Computed values

compound	space group	method	result
trigonal RbNaHgF6	P312, No. 149	r2SCAN	formation enthalpy -1.88 eV/atom
monoclinic Mg3Cd3HfO8	C2/m, No. 12	r2SCAN	average distance from Mg to its 6 nearest neighbors 2.234 Å; average distance from Cd to its 6 nearest neighbors 2.299 Å